DFT results

| Crystal | System | Theory | A_iso(¹³C) [MHz] | ¹³C anisotropic hyperfine parameter b (A∥ = a + 2b) [MHz] | Integrated spin magnetization in the atom's Voronoi volume [electrons] |
|---|---|---|---|---|---|
| 4H-SiC | Ca dopant on a Si site, 4H polytype, charge 0, spin 1, on the quasi-cubic site of Si, about Cs symmetry, nucleus: C with 3 Si at 1.81 to 1.82 Å and 1 Ca at 2.23 Å, 3.72 Å from the atom with the most spin | PBEsol on HSE06 geometries | 7.35 | 11.1 | 0.232 |